At the r²SCAN level, interstitial Cu at the P core of the Lomer edge dislocation in GaP [F-43m] (Burgers vector 1/2⟨110⟩, line along ⟨110⟩, glide plane (001), core structure: 5/7 ring, one defect per 15.4 Å of line) (remark: this method missed its lab check in Si; may be much too strong, as the cell's other dislocations add to the shear; includes the potential of a charged line, which depends on the cell; the crystal between the cell's cores is strongly sheared) shows a binding energy to the dislocation (positive if they attract, charge +1) of 0.11 eV and a binding energy to the dislocation (positive if they attract, charge -1) of 2.24 eV.
According to r2SCAN on r2SCAN+rVV10 geometries, an O atom (bonded to C and Si, and to Ru of the surface; one of 2 alike) of intact adsorbed (3-aminopropyl)triethoxysilane on clean (0001) surface of ruthenium (at a coverage of 0.63/nm²) has a Bader charge of O (ground state) of -1.37 e, a Bader charge of O (with the core hole, counting its charge) of -0.82 e, an adsorbate's gain of Bader electrons with the core hole (which overstates the charge transfer) of 0.41 and a range of the initial-state O 1s shifts over the like atoms (highest less lowest) of 0.07 eV.
At the r2SCAN+rVV10 on rescaled r2SCAN geometries level, the O interstitial in TaB2 (tantalum diboride) [P6/mmm] (energetically preferred site, O with 2 neighboring B, referenced to O2 gas) (remark: not checked against measurements; the real crystal is probably full of vacancies, unlike this ideal one) shows a solution energy (without zero-point energy) of 1.42 eV and a solution energy (with zero-point energy from r2SCAN) of 1.50 eV.
At the rev-vdW-DF2 level, atomic H adsorbed on Si-terminated tetragonal WSi2(112) precovered with 18.5 W per nm² (1.24 nm² cell) (remark: this method missed its lab check on clean surfaces; the layer is metastable) shows a formation energy (against H2(g)) of -1.00 eV and a change in adsorption energy from the clean surface (positive if weaker) of -0.43 eV.
According to LAK on r2SCAN geometries, an O atom (bonded to 3 In; to 3 In and 1 Zn without the defect; 3.51 Å from the defect) at an O vacancy holding one H (charge +1; as H on metal; the missing O was bonded to 2 Ga and 1 Zn; nearest metals Ga at 1.7 Å, Zn at 2.2 Å, Ga at 2.9 Å, Ga at 3.0 Å and Zn at 3.3 Å) in amorphous In-Ga-Zn oxide (In:Ga:Zn = 1:2:1) (remark: such values missed their lab check; a learned potential made the glass; includes a lasting rearrangement of the glass) has a quadrupole coupling C_Q of ¹⁷O of 3.68 MHz.
According to rev-vdW-DF2, the reaction Rh(acac)(CO)2* → Rh(CO)2* + acac* on Rh(211) precovered with 1.7 acac per nm² (1.78 nm² cell, acac: acetylacetonate) (remark: this method missed its lab check on clean surfaces' barriers; any barrier to entering the layer is left out) has an energy of the transition state relative to the gas-phase reactant of -2.58 eV.
At the RPBE level, a Si dangling bond (backed by two Si and one Ge, a centre of the Pb family) near the interface of SiO2 on Si0.5Ge0.5(001) with the in-plane lattice parameter of the Si0.5Ge0.5 fixed to that of Si (0.9 Å into the Si0.5Ge0.5 from interface 1, total charge 0, reaction: Si-H + H2O → Si-OH + H2) (remark: one path at one site in one model; not checked against measurements) shows a reverse barrier of 1.74 eV.
At the binary-encounter-Bethe (BEB) theory on Hartree-Fock orbitals with an ωB97M-V threshold level, gaseous AsMe2(OtBu) (name: (tert-butoxy)dimethylarsine) (remark: not checked against measurements) shows an electron energy at the peak of the ionization cross section of 75 eV.
According to PBEsol ΔSCF on r2SCAN+rVV10 geometries, a Zr atom (in Cl3Zr; bonded to 3 Cl, and to 3 O of the surface) of the adsorbed product of the step O-H* + ZrCl4 → O-ZrCl3* + HCl on hydroxylated (0001) slab of hexagonal La2O3 (OH coverage: 10.0 nm⁻²) (at a coverage of 0.83/nm²) (remark: its lab check passed, but had no case like this; one of several forms of this termination; the surface is metastable, as it has a lower form; its calibration, in a metal, may not carry over; the product may have lower forms; a little less sure, as it converged slowly; less sure for a transition metal in a compound) has a core-level Zr 3d5/2 binding energy (from the vacuum level of the adsorbate-free surface, calibrated to one measured line) of 185.09 eV.
According to r²SCAN, an O atom (bonded to 2 Ga and 1 Zn; 3.17 Å from the defect) at an O vacancy (charge 0; the missing O was bonded to 2 Ga and 1 Zn; nearest metals Zn at 1.5 Å, Ga at 1.6 Å, Ga at 1.8 Å, Ga at 3.1 Å and Ga at 3.3 Å) in amorphous gallium zinc oxide with an atomic Ga:Zn ratio of 2:1 (remark: not checked against measurements; a learned potential made the glass; with the core hole its sign may differ) has an initial-state O 1s binding-energy shift (relative to its element's mean in the defect-free film) of 0.37 eV and an initial-state O 1s binding-energy shift (relative to the same atom without the defect) of -0.20 eV.
According to harmonic transition-state theory on r2SCAN+rVV10//rev-vdW-DF2, H transfer from adsorbed CH3C(CH3)NCH to the Ni/Si-terminated NiSi(010) surface (unit cell with b < a < c) to give CH3C(CH2)NCH* and H* (remark: the same calculation in rev-vdW-DF2 missed its lab check on barriers) has a log10 of the forward rate constant in s⁻¹ (200 °C) of 4.9, a log10 of the forward rate constant in s⁻¹ (300 °C) of 6.4, a log10 of the forward rate constant in s⁻¹ (400 °C) of 7.4 and a log10 of the backward rate constant in s⁻¹ (300 °C, per site at unit coverages) of 2.2.
At the ωB97M-V/SMD//B3LYP-D4 level, the aqueous first transition state for cleaving the Si-Ge bond of SiH(GeH3)(OH)-GeH3 (a SiGe cluster) by acid hydrolysis involving H3O⁺ (3 further explicit waters, etchant at 1 mol/L, direct path with no adduct; at this point: Si-O forms, Si-Ge breaks and H transfer) shows a Si-Ge Wiberg bond order (bond to the leaving group) of 0.17, an intrinsic atomic orbital charge on the central Si of 1.18 e, an intrinsic atomic orbital charge on the leaving Ge of -0.37 e and a Si-O Wiberg bond order (forming bond) of 0.67.
According to LAK ΔSCF on r2SCAN geometries, a metal with a share of the trapped electrons at interstitial H (charge -1; with two electrons trapped on metals) in amorphous 1:3:6 indium-gallium-zinc oxide (remark: not checked against measurements; a learned potential made the glass; some sites may ionize in a larger cell; most sites include a lasting rearrangement of the glass; most sites are probably less stable than at charge +1) has a scatter (1σ) of the core-level In 3d binding-energy shift (over 17 sites where that is In) of 0.27 eV and a scatter (1σ) of the core-level Zn 2p binding-energy shift (over 29 sites where that is Zn) of 0.33 eV.
According to LAK on r2SCAN geometries, a Ga atom (bonded to 4 O; to 5 O without the defect; 2.24 Å from the defect) at an O vacancy holding one H (charge -1; as H on metal; the missing O was bonded to 3 Ga; nearest metals Ga at 1.9 Å, Ga at 2.1 Å, Ga at 2.2 Å, Ga at 3.2 Å and Ga at 3.3 Å) in amorphous indium gallium oxide with an atomic In:Ga ratio of 1:5 (remark: such values missed their lab check; a learned potential made the glass; metals trap two of the electrons, and in HSE06 such forms are almost never as stable as charge +1) has a quadrupole coupling C_Q of ⁷¹Ga of 21.7 MHz.
According to HSE06 ΔSCF on r2SCAN geometries, a defect pair of O-site N and the H interstitial in α-stannous oxide [P4/nmm] (charge 0, atom: O with 4 Sn at 2.10 to 2.26 Å, 4.0 Å from the defect) (remark: such values missed their lab check) has a core-level O 1s binding-energy shift (relative to the perfect crystal) of 0.35 eV.
According to LAK on r2SCAN geometries, an O atom (neighbours Ga at 1.87 Å (which has 4 O), Ga at 1.89 Å (5 O), Ga at 2.07 Å (5 O); 4.46 Å from the defect) at an O vacancy holding one H (charge 0; as H on metal; the missing O was bonded to 3 Ga; nearest metals Ga at 1.5 Å, Ga at 2.9 Å, Ga at 3.1 Å, Ga at 3.2 Å and Ga at 3.3 Å) in amorphous gallium zinc oxide with an atomic Ga:Zn ratio of 5:1 (remark: not checked against measurements; a learned potential made the glass; this form is never the stable one in HSE06) has an isotropic ¹⁷O hyperfine coupling of -78.0 MHz, a principal ¹⁷O hyperfine value (smallest in size) of -65.0 MHz, a principal ¹⁷O hyperfine value (middle in size) of -66.0 MHz and a principal ¹⁷O hyperfine value (largest in size) of -104 MHz.
At the harmonic transition-state theory on RPBE//rev-vdW-DF2 level, the reaction Mo(CH2CHCH2)Cp(CO)2* + O* → MoCp(CO)2* + CH2CH(CH2)O* on Mo(321) precovered with 10.8 O per nm² (periodic surface cell of 1.67 square nanometres) (remark: an adsorbed state may be short-lived; it may split as it lands; the barrier may be far too high, as the path may not begin at the reactant's lowest pose; the surface itself rearranges; the program warned about an electronic state; the layer rearranges into a higher form than its reference, and a lower one may exist; the path's real top is probably higher; only an estimate, as no saddle converged; may be too fast, as any rise to the separated fragments isn't counted; further bonds break past the saddle) shows a log10 of the forward rate constant in s⁻¹ (200 °C, per site at unit coverages) of -44.0, a log10 of the forward rate constant in s⁻¹ (300 °C, per site at unit coverages) of -34.3 and a log10 of the forward rate constant in s⁻¹ (400 °C, per site at unit coverages) of -27.4.
According to HSE, S on O's site next to Zr on Si's site in α-quartz SiO2 [P3221] (net spin 1 μB at charge +1 and 0 μB at charge 0) (remark: it has rearranged away from the named sites) has a mass-weighted displacement ΔQ between the charge states (+1/0) of 9.16 amu^½ Å and a largest displacement of an atom between the charge states (+1/0) of 0.79 Å.
At the HSE06+rVV10 on r2SCAN+rVV10 geometries level, single Re atom on freestanding 1T-TiS2 monolayer with two S vacancies at nearest sites on opposite faces (remark: not checked against measurements; the empty opening is metastable; a trap on the path costs more to leave; assumes that the spin changes freely) shows a barrier to pass through the sheet from where it lands of 0.96 eV.
According to ωB97M-V//r2SCAN+rVV10, the reaction O-H* + ZnEt2 → O-ZnEt* + C2H6 (first ligand exchange) on chlorinated α-Al2O3(0001), with 5.1 terminal Cl and 5.1 bridging OH per nm² (1.37 nm² cell) (remark: not checked against measurements) has an adsorption energy before reaction (negative if bound) of -0.43 eV, a reaction energy (from the separated reactants to the separated products) of -1.46 eV, a reaction energy (from the separated reactants to the separated products, at the best site found) of -1.78 eV, a reaction energy (from the separated reactants to the adsorbed products, before desorption) of -1.66 eV and a desorption energy of the gaseous product of 0.20 eV.
At the r2SCAN with semicore states level, a Zn atom (bonded to 4 O at 1.94 to 2.07 Å) in amorphous In-Zn oxide (In:Zn = 5:1) (defect-free, quenched sample 3) (remark: such values missed their lab check; a learned potential made the glass) shows a quadrupole coupling C_Q of ⁶⁷Zn of -13.8 MHz.
At the LC-ωPBE-D3(BJ)/SMD//B3LYP-D4 level, the silicon nitride wet-etch step in which aqueous HF with H3PO4 breaks the Si-N bond of the model cluster Si(NH2)2(OH)-N(SiH3)2 (1 M pre-complexed etchant, +3 explicit H2O, associative route) (remark: this method missed its lab check; in ωB97M-V/SMD it lies below a neighboring minimum, so is no barrier from that side) shows a Gibbs energy of the first transition state relative to the separated reactants (Si-O forms, 25 °C) of -4.0 kJ/mol.
At the r²SCAN level, cleavage on the (01-12) plane of Pd2Al3 [P-3m1] (D5_13-type) (remark: this method missed its lab check; the indices depend on the axes' setting, which may be turned 180° about c from the usual one; leaves out plastic flow and lattice trapping) shows a Griffith mode-I fracture toughness (lowest over the crack front's directions) of 0.83 MPa m^0.5 and a Griffith mode-I fracture toughness (highest over the crack front's directions) of 0.86 MPa m^0.5.
According to r2SCAN+rVV10, the band of the Ge-Si stretch of SiH3 bonded to Ge (one mode per cell) at the reacting site after the step Si2H6(g) → SiH3* + SiH3* (at neighbouring atoms of two dimers in one row (bare Si and bare Ge)) on otherwise H-covered Si(001)-2×1 (2.4 nm² cell) (remark: the product may have lower forms; less sure, as it couples to atoms that were held) has a harmonic wavenumber of 349 cm-1 and a harmonic wavenumber with D in place of H of 337 cm-1.